First-principles data

Q: What does r²SCAN+rVV10 give for free-standing Al2O3(001) (θ parent phase, C2/m, thickness of 4 cation layers) (bare slab, Miller indices for a 11.8 × 2.9 × 5.6 Å cell) (remark: not checked against measurements; it may have no barrier to the lower form; only metastable)?
A: The surface stress fxx (x along the 2.90 Å cell edge, tensile > 0) is 2.02 N/m, the surface stress perpendicular to the 2.90 Å cell edge (tensile positive) is 3.73 N/m and the surface shear stress magnitude along the 2.90 Å cell vector is 1.24 N/m.